Simulation summary

crystal	symmetry	theory	remark	result
Ba3AlN3	P21/c	DFT (r2SCAN)	-	calculated Eg^dir 1.64 eV
cubic LiRuSbZr	F4̄3m, No. 216	hybrid DFT (HSE06)	-	calculated Eg^dir 2.40 eV; calculated band gap with SOC 1.89 eV; calculated SOC-corrected minimum direct gap 2.39 eV
LiCuThS3	Cmcm	hybrid DFT (HSE06)	-	calculated Eg^dir 2.76 eV; calculated band gap with SOC 2.59 eV; calculated SOC-corrected minimum direct gap 2.76 eV
K3AsS3	P213	r2SCAN+rVV10	-	calculated Eg^dir 2.94 eV
rhombohedral AlCs₂H₆Na	R3̄m, No. 166	hybrid DFT (HSE06)	-	calculated Eg^dir 3.73 eV; calculated band gap with SOC 3.56 eV
orthorhombic SrTe₄Y₂	Pnma, No. 62	hybrid DFT (HSE06)	-	calculated Eg^dir 1.45 eV; calculated band gap with SOC 1.24 eV; calculated SOC-corrected minimum direct gap 1.24 eV
triclinic Al₃FeNa₄O₈	P1, No. 1	hybrid DFT (HSE06)	-	calculated Eg^dir 5.14 eV
RbPuNbO6	C2	r2SCAN+U	-	calculated Eg^dir 1.96 eV; calculated band gap with SOC 1.85 eV
monoclinic Cs₂PaPr₂S₆	C2/m, No. 12	hybrid DFT (HSE06)	4f levels left out	calculated Eg^dir 1.82 eV
trigonal Br₂Cl₄Zr₃	P3m1, No. 156	hybrid DFT (HSE06)	-	calculated Eg^dir 1.91 eV; calculated band gap with SOC 0.99 eV
BeB12C2	R-3m	DFT (r2SCAN)	-	calculated Eg^dir 0.43 eV
monoclinic Cr₂GeK₂Se₆	C2/m, No. 12	hybrid DFT (HSE06)	-	calculated Eg^dir 1.57 eV